DFT results

Task: estimate the PBEsol result for the band of the Si-O stretch of OH bonded to Si (the higher in wavenumber of 2 such; one mode per cell) at the reacting site before the step Zn-O-H* + Hf(NMe2)4 → Zn-O-Hf(NMe2)3* + HNMe2 (earlier: ZnMe2 binds at O-H and loses Me as CH4, then H2O replaces the grafted group's Me with OH, releasing CH4) on (101) surface of α-cristobalite SiO2 with 4.9 Q³ silanols/nm² (1.6 nm² cell) (remark: such values missed their lab check in r2SCAN+rVV10).
Answer: band position (harmonic approximation) 971 cm^-1

Task: estimate the HSE06 at r2SCAN's lattice result for O on As's site next to Si on As's site in zinc-blende GaAs (F-43m) (charge 0, Cs symmetry, local vibrational mode: the 3rd highest of 6).
Answer: harmonic frequency calculated in the 64-atom host supercell with one k-point 401 cm^-1

Task: estimate the HSE06 at r2SCAN's lattice result for Li on Ga's site next to Mn on Ga's site in wurtzite GaN (P63mc) (charge 0, Cs symmetry, local vibrational mode: the 2nd highest of 7, mostly of atoms other than the defect's Li) (remark: may lie within the host's longitudinal optical band).
Answer: harmonic wavenumber ν̃ 757 cm^-1

Q: What does r2SCAN+rVV10 give for a gain peak (mostly the O-H stretch of hydrogen-bonded OH bonded to two Hf; the lower in wavenumber of 2 such) in the infrared difference spectrum (after less before, reacting groups only, field normal to the surface, 20 cm-1 line width) of the step O-H* + (O)2HfCl2* → (O)3HfCl* + HCl (earlier: HfCl4 binds at O-H and loses Cl as HCl, then the grafted group loses Cl as HCl to another O-H; one surface proton had also moved) on hydroxylated m-HfO2(001) with 7.6 bridging OH/nm² (1.1 nm² cell) (remark: such values missed their lab check in r2SCAN+rVV10; the product may have lower forms)?
A: The band position (harmonic approximation) is 2902 cm^-1.